First-principles data

Compound  Case  Functional  Remark  C_Q(¹⁷O) [MHz]  Asymmetry ηQ of the quadrupole coupling tensor
amorphous InGaZnO₄ generated with a cooling rate of 3 K/ps  O atom (bonded to 3 In; 3.84 Å from the defect) at an O vacancy holding two H (charge 0; as two H on metals; the missing O was bonded to 1 In, 1 Ga and 2 Zn; nearest metals Ga at 1.9 Å, Zn at 2.2 Å, In at 2.4 Å, Zn at 2.5 Å and Ga at 3.5 Å)  r2SCAN  such values missed their lab check; a learned potential made the glass  3.57  0.73